compound  symmetry  method  result
wurtzite magnesium selenide  P6_3mc, hexagonal  DFT-PBEsol  mh* (harmonic average over directions) 0.522 m_0
LiYBr4  P2/m, monoclinic  r2SCAN+D3(BJ)  calculated bandgap energy 3.43 eV
Lu6TeO12  R-3, rhombohedral  DFT-PBEsol  bulk elastic modulus 160 GPa
Mn4Co8Sn3Si  R-3m, rhombohedral  PET-OMat-S (machine-learned potential)  lowest optical-branch frequency at the BZ center (negative for an imaginary mode) 67.27 cm-1